Calculated properties

## MoH2Cp2 adsorbed on Si-terminated tetragonal MoSi2(112)
optB88-vdW//rev-vdW-DF2 results
remark: the same calculation in rev-vdW-DF2 missed its lab check; some starts fell apart, so it may be short-lived
adsorption energy E_ads (negative = bound): -1.41 eV
formation energy relative to Mo(s), CH4(g) and H2(g): 10.37 eV

## atomic H adsorbed on Ru(0001) precovered with 2.5 (EtCp) per nm², 1.59 nm² cell
RPBE//rev-vdW-DF2 results
remark: the same calculation in rev-vdW-DF2 missed its lab check on clean surfaces
E_form (ref. H2(g)): -0.32 eV

## gas-phase reaction Al(C2H5)3 → AlH(C2H5)2 + C2H4
optB88-vdW//PBE0-D3(BJ) results
remark: the same calculation in ωB97M-V missed its lab check on main-group barriers; the saddle lies below the separated products
activation enthalpy at 298 K (one step): 100.6 kJ/mol

## L12 Ir3Ti (Pm-3m)
r2SCAN + Boltzmann transport with electron-phonon scattering results
remark: this method missed its lab check
resistivity due to electron-phonon scattering at 295 K: 12.7 μΩ-cm
electron mean free path λ at 295 K, from the ρλ product and the phonon-limited resistivity: 6.34 nm

## 4H-silicon carbide (P6_3mc), C-on-Si antisite defect next to the C self-interstitial, 4H polytype, charge +2, Cs symmetry, local vibrational mode: the 3rd highest of 5
RPBE at r2SCAN's lattice results
harmonic frequency: 1148 cm^-1

## the gas-phase reaction Al(C2H5)2Br → Al(C2H5)2 + Br
r2SCAN-D4//PBE0-D3(BJ) results
remark: not checked against measurements
reaction enthalpy at 298 K: 438.0 kJ/mol

## vanadium trialuminide (103) surface (I4/mmm), outer planes as cut: V/Al/Al/Al at depths of 0.0/0.6/1.1/1.7 Å, axes: 3.8 × 3.8 × 8.3 Å
r2SCAN+rVV10//rev-vdW-DF2 results
remark: not checked against measurements
work function φ: 3.66 eV

## low-cristobalite SiO2(101) with surface Si–CH3 species at an areal density of 4.9 nm⁻², N atom (in F2N; bonded to 2 F, and to C of the surface) of reacted NF3 (split into CH3F2N (with CH3 from the slab, with no bond to the surface) and F (on Si)), coverage 0.61 per nm²
PBEsol ΔSCF on r2SCAN+rVV10 geometries results
remark: not checked against measurements; other products may be lower; less sure, as electrons probably drifted into a level that the hole pulls down
N 1s binding energy shift relative to N bonded to 3 F in gas-phase NF3: -4.92 eV